Computed values

Calculations on a neutral rhodium vacancy in La3Rh2In3 (space group P-1, no. 2) (32-atom supercell, referenced to the pure elements) with vdW-DF2 (remark: doubtful: it includes the strain energy of another functional's geometry) yield a defect formation energy of 0.96 eV.

With LDA, we obtain for O substituting for P (site 1 of 2) in In3NPAs (space group Cm) (1 in 6) (remark: doubtful: it includes the strain energy of another functional's geometry) a substitutional energy of -1.76 eV.

Calculations on gold-site iron in AuAl (space group Pnma, no. 62) (doped with 6.25% iron) with r²SCAN yield an a-axis lattice constant of 6.184 Å, a b-axis length of 3.480 Å, a c-axis lattice parameter of 6.316 Å, an average nearest-neighbor distance at the 10-coordinate dopant site of 2.736 Å and a volume change per atom of -1.485 %.

Calculations on CsS (space group P-62m, no. 189) with PBEsol+D3 (remark: doubtful: it includes the strain energy of another functional's geometry) yield a ΔE_f of -1.09 eV/atom.

With TM, we obtain for Cd4HgS4Se (space group Imm2, no. 44) an effective mass of electrons of 0.09 m₀.

Calculations on Ni4Zn(1 1 0) surface (space group I4/m, no. 87) (film 3.9 angstroms in thickness) with HSE (remark: doubtful: the cells may be in different spin or electronic states, so their differences needn't come from the stated change) yield a work function Φ of 3.99 eV.

Calculations on O substituting for S (site 1 of 2) in Rh2S3 (space group Pbcn) (1 in 24) with HSE (remark: doubtful: it includes the strain energy of another functional's geometry) yield a substitutional energy of 0.44 eV.

Calculations on Ga2AlPAs2(0 1 0) surface (space group Imm2, no. 44) (film 17.8 angstroms in thickness) with PET-OMat-S (machine-learned potential) yield a surface energy σ of 0.56 J/m².

Calculations on gold-site mercury (site 2 of 2) in Ba6IrPtAu2 (space group R3, no. 146) (doped with 7.14% mercury) with HSE yield a near-Fermi-level density of states (DOS, window half-width ≈ 0.4 eV) of 0.567 states/eV per atom.

Calculations on MgNiSi(1 0 0) surface (space group P4/nmm, no. 129) (film 7.7 angstroms in thickness) with r²SCAN yield a near-Fermi-level density of states (DOS, window half-width ≈ 0.2 eV) of 0.432 states/eV per atom.

With LDA, we obtain for TaMnIrRh (space group I-4m2, no. 119) a near-Fermi-level density of states (DOS, window half-width ≈ 0.4 eV) of 0.895 states/eV per atom and a largest on-site spin moment of 2.304 μ_B.

With HSE, we obtain for BeAg2SnS4(1 0 0) surface (space group I-42m, no. 121) (film 5.2 angstroms in thickness) a valence band maximum below the vacuum level of 5.98 eV.